DFT results

| crystal | symmetry | case | functional | remark | result | measured |
|---|---|---|---|---|---|---|
| Bi₆Cu₂ThO₈Br₈ | I4/mmm, no. 139 | - | HSE06+D3 | - | atomic volume 19.5 Å^3/atom | - |
| GdBi₂₃Se₃₀S₆ | Cm, no. 8 | - | r²SCAN+rVV10 | - | atomic volume 29.8 Å^3/atom | - |
| LiBa24Sb6I29 | Cm | - | DFT-r2SCAN | - | atomic volume 51.8 Å^3/atom | - |
| Au₂GaAlO₄ | P-3m1, no. 164 | - | DFT-r2SCAN | - | formation enthalpy -1.70 eV atom⁻¹ | - |
| ordered Hg₀.₅Zn₀.₅Se | Pna2₁, no. 33 | - | r²SCAN+rVV10 | - | ionisation energy of a hydrogen-like donor 3.6 meV; donor Bohr radius 139.4 Å; static relative permittivity ε_r screening a point charge 14.5 | - |
| Ag₂In₂TeS₃ | C2, no. 5 | - | HSE06+D3 | - | theoretical direct band gap 1.41 eV; theoretical band-gap energy (incl. SOC) 1.36 eV; density 5.43 g/cm3; E_compound − E_competing phases 52 meV atom⁻¹ | - |
| Sc₄MgCl | P-6m2, no. 187 | - | r²SCAN+rVV10 | - | maximum local magnetic moment 0.44 μ_B; saturation magnetisation μ_0M_s 0.17 T; absolute spin polarisation at the Fermi level 25 %; energy of the lowest non-ferromagnetic order relative to the ferromagnetic state 7 meV per magnetic atom | - |
| Cs₅Sc₂Te₄ | P-3m1, no. 164 | - | r²SCAN+rVV10 | the magnetic order is undecided | maximum local magnetic moment 0.17 μ_B; saturation magnetisation μ_0M_s 0.04 T; absolute spin polarisation at the Fermi level 23 % | - |
| zinc-blende GaAs | - | gap: G0W0, wavelength: 589, thickness: 500 | an independent-particle absorption spectrum (r²SCAN, shifted to G0W0's gap) | - | theoretical blueshift of the optical absorption onset from the electronic band gap 0.05 eV; RI at 589 nm 3.67; birefringence Δn at 589 nm 0.000 | refractive index 3.3 (below the gap) |
| Cr₃N₄(10-11) slab | P-6m2, no. 187 | - | DFT-r2SCAN | - | γ_surf 1.80 J/m^2 | - |
| TlMg₇ScSi₇F₄₈ | P1, no. 1 | - | DFT-r2SCAN | - | total magnetic moment per atom 0.00 μB/atom | - |
| Ca9Y2O12 | C2/m | - | DFT-HSE06 | - | theoretical direct band gap 5.05 eV; density 3.64 g/cm3; E_compound − E_competing phases 46 meV atom⁻¹ | - |